TiAgGa2 (P3m1) was studied in MACE-MPA-0 (machine-learned potential), where its E_form equals -0.1 eV/atom.